Calculated properties

We ran r2SCAN+D3(BJ) on C9H5N [P-1, no. 2] and found that its cell parameter a is 3.759 Å, its b-axis length is 8.788 Å, its c-axis length is 10.18 Å, its mass density is 1.299 g/cm³, its average nearest-neighbor distance is 1.148 Å and its smallest first-neighbour distance of hydrogen is 1.081 Å.